Computed values

WMoS3Se (space group Cm), -0.75% biaxial strain in the (100) plane
functional: DFT-PBE
remark: doubtful
effective mass of electrons: 0.58 m_e

Pb₄SSe₂Te (space group #6)
functional: DFT (LDA)
effective mass of electrons: 0.26 m_e